First-principles data

Compound, Case, Method, Remark, "Removal energy of the most easily removed site found, with surface species providing any ligands [eV]"
"rearranged form of amorphous InGaZnO4 with OH, after adsorbing 6.9 HCl per nm²", "removal of one surface atom as ZnCl2(g), 1.16 nm² cell", r2SCAN+rVV10, "not checked against measurements; a rebuilt layer, which a real surface needn't reach; an upper bound; one patch of a glass that a learned potential made", 1.69
"Cl adsorbed on clean GaAs(110), coverage 17.7 nm⁻²", "removal of one surface atom as GaCl3(g), 1.35 nm² cell", r2SCAN+rVV10, "not checked against measurements; a rebuilt layer, which a real surface needn't reach; an upper bound", 0.96